Q: What does HSE06 give for Br<sub>6</sub>InRbSn (P312)?
A: The Hill shear modulus is 3.39 GPa, the VRH Young's modulus is 9.20 GPa, the C<sub>11</sub> is 21.13 GPa, the C<sub>12</sub> is 15.38 GPa, the C<sub>13</sub> is 7.42 GPa and the C<sub>33</sub> is 9.58 GPa.

Task: estimate the LAK result for HfPSbZr (R3m).
Answer: formation enthalpy -1.0 eV per atom

Q: What does r2SCAN give for Br<sub>2</sub>I<sub>3</sub>InK<sub>4</sub> (C2/m)?
A: The lowest zone-center optical phonon frequency (negative if imaginary) is 16.80 cm-1, the orientationally averaged electronic relative permittivity ε<sub>r</sub>,∞ is 3.222 and the polarization-averaged long-wavelength refractive index is 1.795.

Task: estimate the AM05 result for MnPd<sub>2</sub> (Immm) (remark: not the ground state; doubtful: it includes the strain energy of another functional's geometry).
Answer: formation enthalpy -0.1 eV per atom

Task: estimate the HSE06 result for AlMgZn (P-62m) (remark: without LO-TO splitting).
Answer: highest optical phonon frequency at Γ 290 cm-1

Q: What does PBEsol give for CoAlF6 (R-3)?
A: The calculated energy band gap is 0.0 eV.

Q: What does rMS-RPBEl give for F<sub>4</sub>MoN<sub>2</sub> (P-1)?
A: The magnetization M is 0.3 μB per atom.

Q: What does r2SCAN give for Al<sub>3</sub>AsGaN<sub>3</sub> (Pm) (uniaxial [100] strain of +0.8%) (remark: without LO-TO splitting)?
A: The highest optical phonon frequency at Γ is 719 cm-1.

Q: What does HISS give for CuLaS<sub>2</sub> (P3m1)?
A: The calculated direct band gap is 3.515 eV.

Q: What does HSEsol give for AuIrMoV (Pmmm)?
A: The N(E) within ~0.2 eV of E<sub>F</sub> is 0.408 states/eV per atom and the mean magnitude of the group velocity on the Fermi surface is 5.733 10⁵ m/s.

Task: estimate the MS0 result for AlCOSc (P6<sub>3</sub>mc).
Answer: formation enthalpy -1.9 eV per atom

Q: What does PBEsol give for Cu<sub>2</sub>S<sub>3</sub>Sc<sub>2</sub>Te (C2)?
A: The hole effective mass (harmonic mean over directions) is 0.296 m_0, the Hill shear modulus is 36.01 GPa, the VRH Young's modulus is 93.47 GPa, the ω<sub>max</sub>(Γ) of the simulation cell is 377.6 cm-1, the VRH Poisson's ratio is 0.298 and the polycrystalline longitudinal sound velocity is 5.101 km s⁻¹.

Q: What does PBEsol give for La<sub>2</sub>Zn (P4/mmm)?
A: The formation enthalpy is -0.2 eV per atom.

Task: estimate the PET-OMAD-S (machine-learned potential) result for Mg2SeTe (P3m1) (at 3 GPa).
Answer: lowest zone-center optical phonon frequency (negative if imaginary) 34.95 cm-1, mean κ<sub>lat</sub> (T = 300 K) 3.540 W/(m·K), lattice thermal conductivity κ<sub>⊥</sub> (normal to c) at 300 K 3.598 W/(m·K), c-axis lattice thermal conductivity at 300 K 3.425 W/(m·K) and mean κ<sub>lat</sub> of the monoisotopic crystal at T = 300 K 3.606 W/(m·K)

Task: estimate the HSE06 result for Co<sub>3</sub>Ni (Pm-3m) (under an applied pressure of 1.5 GPa) (remark: without LO-TO splitting).
Answer: highest optical phonon frequency at Γ 295 cm-1

Task: estimate the PET-OMat-S (machine-learned potential) result for Be2Mg2SeTe3 (R3m).
Answer: V/N 27 Å³ per atom